DFT results

At the DFT (LDA) level, Rh$_{2}$CuSi (Fm-3m, cubic) (compare: mixture) shows a theoretical E$_{g}$ (LDA) of 0.00 eV. According to DFT (LDA), CsNi$_{3}$Sn$_{5}$ (P6/mmm, hexagonal) (compare: unasked) has a theoretical E$_{g}$ (LDA) of 0.00 eV.